First-principles data

* K3Dy2YO6 (space group C2/m): r2SCAN (remark: 4f levels left out) calculated VBM–CBM gap 4.5 eV
* K3Pu3TeS8 (space group R-3m): HSE06 calculated VBM–CBM gap 2.1 eV
* Rb2LiEuI6 (space group Fm-3m): HSE06 calculated VBM–CBM gap 0.3 eV
* MnInF3 (space group Ama2): HSE06 calculated VBM–CBM gap 3.0 eV
* Cs2NaTlBr6 (space group Fm-3m): HSE06 calculated VBM–CBM gap 1.9 eV
* C12H20N2NiO12 (space group P-1): r2SCAN+U+rVV10 calculated VBM–CBM gap 3.4 eV
* CsCuPuTe3 (space group Cmcm): HSE06 (remark: HSE06 closes the semilocal gap, though in our runs on magnetic salts it nearly always widened so narrow a gap, so its electrons may have settled in another state) calculated VBM–CBM gap 0.0 eV
* MnUF6·3H2O (space group C2/c): r2SCAN+U calculated VBM–CBM gap 1.9 eV
* SrCaGeS4 (space group P2_1/m): HSE06 calculated VBM–CBM gap 3.4 eV
* In2WO6 (space group P4_2/mnm): GW (G0W0@r2SCAN) calculated VBM–CBM gap 3.2 eV
* CsPbHoBr6 (space group P312): r2SCAN+rVV10 (remark: 4f levels left out) calculated VBM–CBM gap 4.4 eV
* MnNbO3 (space group P-1): HSE06 calculated VBM–CBM gap 1.7 eV
* Sr2ZnNpO6 (space group C2/m): HSE06 calculated VBM–CBM gap 3.8 eV
* RaAmO3 (space group R-3c): HSE06 calculated VBM–CBM gap 2.5 eV
* monoclinic double perovskite Sr2HoNbO6: HSE06 (remark: 4f levels left out) calculated VBM–CBM gap 4.9 eV
* C11H15N3O3S (space group P-1): HSE06 calculated VBM–CBM gap 4.1 eV
* La2TiPd3Ge4 (space group P-4m2): HSE06 calculated VBM–CBM gap 0.0 eV
* Sc3Ge4 (space group Cmcm): r2SCAN calculated VBM–CBM gap 0.0 eV
* ScMg4Pd15 (space group P4/mmm): r2SCAN calculated VBM–CBM gap 0.0 eV
* Hg2SnF6 (space group P-1): HSE06 calculated VBM–CBM gap 3.4 eV
* CsFe2PuCl8 (space group C2): HSE06 calculated VBM–CBM gap 3.0 eV
* Tc(CO)3(OH)·H2O (space group I-4): HSE06 calculated VBM–CBM gap 4.2 eV
* K2TlNpO6 (space group Fm-3m): HSE06 calculated VBM–CBM gap 2.6 eV
* AgOsCl6 (space group P4_2/m): HSE06 calculated VBM–CBM gap 1.7 eV